First-principles data

Task: estimate the r2SCAN+rVV10 result for the band of the torsion of OH bonded to Si (mixed with the skeletal bend at C bonded to three C and Ru; one mode per cell) at the reacting site after the step O-H* + Ru(EtCp)(dmpd) → O-Ru(dmpd)* + EtCpH (dmpd = 2,4-dimethylpentadienyl) on alpha-cristobalite SiO₂ (101) surface carrying 4.9 × 10¹⁴ single silanols/cm² (1.6 nm² per periodic cell) (remark: such values missed their lab check in r2SCAN+rVV10; the product may have lower forms; less sure, as it couples to atoms that were held).
Answer: harmonic vibrational frequency 577 cm-1